When an isolated slab with 12 metal-atom layers built from bulk P21/c HfO2 in the (101) orientation (bare) is calculated with r2SCAN+rVV10 (remark: not checked against measurements), the mean metal–ligand bond distance ⟨d⟩ in metal layer 1 numbered from the surface and averaged over the two faces is 2.021 angstrom, the mean metal–ligand bond distance ⟨d⟩ in metal layer 2 numbered from the surface and averaged over the two faces is 2.105 angstrom, the mean metal–ligand bond distance ⟨d⟩ in metal layer 3 numbered from the surface and averaged over the two faces is 2.123 angstrom, the mean metal–ligand bond distance ⟨d⟩ in metal layer 4 numbered from the surface and averaged over the two faces is 2.124 angstrom, the mean metal–ligand bond distance ⟨d⟩ in metal layer 5 numbered from the surface and averaged over the two faces is 2.124 angstrom and the mean metal–ligand bond distance ⟨d⟩ in metal layer 6 numbered from the surface and averaged over the two faces is 2.124 angstrom.